According to PBEsol ΔSCF on r²SCAN+rVV10 geometries, a C atom (bonded to 2 H, C and Si) of intact adsorbed Si(nPr)Cl3 on surface-hydroxylated m-HfO2(-111) (2.3 OH_t and 2.3 OH_br per nm²) (adsorbed at a surface density of 0.76 × 10¹⁴ per cm²) (remark: not checked against measurements; at best metastable, as a reacted form is lower) has a core-level C 1s binding-energy shift (relative to C bonded to 2 H, C and Si in gaseous Si(nPr)Cl3) of -1.29 eV. According to r²SCAN ΔSCF on r²SCAN+rVV10 geometries, a C atom (in CO; bonded to O, and to Ir of the surface) of reacted COS (split into CO (on Ir) and S (on Ir)) on 0.25 ML O(fcc)/Ir(111)-(2×2) (adsorbed at a surface density of 0.98 × 10¹⁴ per cm²) (remark: not checked against measurements; other products may be lower) has a core-level C 1s binding-energy shift (relative to C bonded to O and S in gaseous COS, after adding the adsorbate-free surface's work function) of -3.59 eV, an initial-state part of the C 1s shift (relative to C bonded to O and S in gaseous COS, after adding the adsorbate-free surface's work function) of 0.00 eV and a final-state (screening) part of the C 1s shift (relative to C bonded to O and S in gaseous COS, after adding the adsorbate-free surface's work function) of -3.59 eV. According to HSE06 ΔSCF on r²SCAN+rVV10 geometries, a C atom (in C7H8OSi; bonded to H and 2 C; one of 5 alike) of the adsorbed product of the step O-H* + O-SiPh(OMe)2* → (O)2SiPh(OMe)* + MeOH (earlier: SiPh(OMe)3 binds at O-H and loses OMe as MeOH) on amorphous SiO2 with 4.1 OH per nm² (coverage 0.69 per nm²) (remark: not checked against measurements; one small patch, and a learned potential made the glass; the surface is metastable, as it has a lower form; the product may have lower forms) has a core-level C 1s binding-energy shift (relative to C bonded to H and 2 C in gaseous SiPh(OMe)3, 1.39 and 1.40 Å from its heavy neighbours) of 0.26 eV. According to PBEsol ΔSCF on r²SCAN+rVV10 geometries, a C atom (bonded to 3 H and Si; one of 2 alike) of intact adsorbed SiMe2(NMe2)2 on pristine surface of amorphous InGaZnO4 (adsorbed at a surface density of 0.86 × 10¹⁴ per cm²) (remark: not checked against measurements; one small patch, and a learned potential made the glass) has a core-level C 1s binding-energy shift (relative to C bonded to 3 H and Si in gaseous SiMe2(NMe2)2) of 1.02 eV. At the RPBE ΔSCF on r²SCAN+rVV10 geometries level, a C atom (bonded to 3 H and Si; one of 3 alike) of intact adsorbed SiMe3F on (2×2)-O_hcp/Ru(0001) at θ_O = 0.25 (adsorbed at a surface density of 0.99 × 10¹⁴ per cm²) (remark: not checked against measurements; the hole is probably overscreened in this small cell) shows a core-level C 1s binding-energy shift (relative to C bonded to 3 H and Si in gaseous SiMe3F, after adding the adsorbate-free surface's work function) of -0.60 eV. According to r²SCAN ΔSCF on r²SCAN+rVV10 geometries, a C atom (bonded to 3 H and Si; C-Si 1.84 Å) of intact adsorbed SiMe2(NMe2)2 on non-crystalline Al2O3 carrying 7.2 OH per nm² of surface (adsorbed at a surface density of 0.90 × 10¹⁴ per cm²) (remark: not checked against measurements; one small patch, and a learned potential made the glass; the surface is metastable, as it has a lower form) has a core-level C 1s binding-energy shift (relative to C bonded to 3 H and Si in gaseous SiMe2(NMe2)2) of 0.08 eV, an initial-state part of the C 1s shift (relative to C bonded to 3 H and Si in gaseous SiMe2(NMe2)2) of 0.99 eV and a final-state (screening) part of the C 1s shift (relative to C bonded to 3 H and Si in gaseous SiMe2(NMe2)2) of -0.91 eV. At the PBEsol ΔSCF on r²SCAN+rVV10 geometries level, a C atom (in CH3; bonded to 3 H, and to Si of the surface) of reacted SiMe3(NMe2) (split into C4H11NSi (on N and Si), H (on N) and CH3 (on Si)) on clean (0001) surface of β-Si3N4 (adsorbed at a surface density of 0.67 × 10¹⁴ per cm²) (remark: not checked against measurements; the surface is metastable, as it has a lower form; other products may be lower) shows a core-level C 1s binding-energy shift (relative to C bonded to 3 H and Si in gaseous SiMe3(NMe2)) of -0.47 eV. According to PBEsol ΔSCF on r²SCAN+rVV10 geometries, a C atom (in C6H18N3Sn; bonded to 3 H and N; one of 6 alike) of the adsorbed product of the step Si-H* + Sn(NMe2)4 → Si-Sn(NMe2)3* + HNMe2 on Si(100)-(2×1), with one H on each dimer atom (coverage 0.85 per nm²) (remark: not checked against measurements; the product may have lower forms) has a core-level C 1s binding-energy shift (relative to C bonded to 3 H and N in gaseous Sn(NMe2)4) of -1.11 eV. According to PBEsol ΔSCF on r²SCAN+rVV10 geometries, a C atom (in C2H6N; bonded to 3 H and N; one of 2 alike) of reacted ZrCp(NMe2)3 (split into C9H17N2Zr (on Mo and O) and C2H6N (on Mo)) on O(2×1)/Mo(110) with threefold-hollow adsorption at θ_O = 0.5 (adsorbed at a surface density of 0.89 × 10¹⁴ per cm²) (remark: not checked against measurements; other products may be lower) has a core-level C 1s binding-energy shift (relative to C bonded to 3 H and N in gaseous ZrCp(NMe2)3, after adding the adsorbate-free surface's work function) of -0.48 eV. According to PBEsol ΔSCF on r²SCAN geometries, the (v_S + C_S) complex in 2H-WS2 (P63/mmc, No. 194) (2H polytype, at the measured lattice, charge 0, atom: C with 3 W at 1.97 Å, part of the defect) (remark: such values missed their lab check) has a core-level C 1s binding-energy shift (relative to C on S's site at charge -2) of 1.92 eV.